Simulation summary

Q: What does DFT (PBEsol) give for LiGeNO [R3m]?
A: The bulk modulus B is 105 GPa.

Task: estimate the PET-OMat-S+D3(BJ) (machine-learned potential) result for ordered HfSe1.5S0.5 [P-3m1, no. 164].
Answer: bulk modulus B 38 GPa

Task: estimate the WC result for Cs2SCl4Br2 [I4/mmm, no. 139].
Answer: bulk modulus B 13 GPa

Task: estimate the SevenNet-0 (machine-learned potential) result for KLiSe [P-6m2, no. 187].
Answer: bulk modulus B 22 GPa

Task: estimate the DFT (PBEsol) result for KLi2P [R-3m, no. 166].
Answer: bulk modulus B 24 GPa

Q: What does DFT (PBEsol) give for MgCdZnS3 [Cm, no. 8]?
A: The bulk modulus B is 65 GPa.

Task: estimate the DFT (PBEsol) result for LaMo2Si2C [P4/mmm].
Answer: bulk modulus B 180 GPa

Q: What does SevenNet-0 (machine-learned potential) give for YHfPdCu [F-43m]?
A: The bulk modulus B is 102 GPa.

Task: estimate the DFT (PBEsol) result for YHfIr2Al [I-4m2, no. 119].
Answer: bulk modulus B 150 GPa

Q: What does DFT (PBEsol) give for ordered Ge0.5Si5.5C [R3m, no. 160]?
A: The bulk modulus B is 99 GPa.

Q: What does DFT-LDA give for Lu3Zr [Pm-3m, no. 221]?
A: The bulk modulus B is 65 GPa.

Task: estimate the MACE-MPA-0 (machine-learned potential) result for Ag2SbGaO4 [P-3m1, no. 164].
Answer: bulk modulus B 101 GPa

Q: What does PET-MAD-S 1.6 (machine-learned potential) give for Ba2SH2 [I4/mmm, no. 139]?
A: The bulk modulus B is 40 GPa.

Task: estimate the HSE12s result for Co2RuSn [Fm-3m, no. 225] (remark: doubtful: the cell is unstable against strain in DFT).
Answer: bulk modulus B 131 GPa

Task: estimate the HSE12s result for Sc2NiAg [P4/mmm, no. 123].
Answer: bulk modulus B 94 GPa

Task: estimate the PET-OMAD-S+D3(BJ) (machine-learned potential) result for SnHfO3 [R3m, no. 160].
Answer: bulk modulus B 129 GPa

Task: estimate the DFT (PBEsol) result for K5AgO2S [P4/mmm].
Answer: bulk modulus B 27 GPa

Task: estimate the PET-OMat-S (machine-learned potential) result for SnGeSeTe [R3m, no. 160].
Answer: bulk modulus B 29 GPa

Q: What does bond-order (force field) give for CdZn2Te3 [Cc]?
A: The bulk modulus B is 49 GPa.

Task: estimate the MACE-MPA-0 (machine-learned potential) result for ScNbRuFe [F-43m, no. 216].
Answer: bulk modulus B 186 GPa

Q: What does DFT (PBEsol) give for La2MnCo3Ge4 [C222] (remark: doubtful)?
A: The bulk modulus B is 113 GPa.

Task: estimate the SevenNet-0+D3(BJ) (machine-learned potential) result for TiAs2O6Cl2 [P-3, no. 147].
Answer: bulk modulus B 13 GPa

Task: estimate the PET-OMat-S (machine-learned potential) result for MgBe2Se3 [Cc].
Answer: bulk modulus B 61 GPa

Q: What does DFT (PBEsol) give for GaAlIn2SbAs3 [Pmm2, no. 25]?
A: The bulk modulus B is 57 GPa.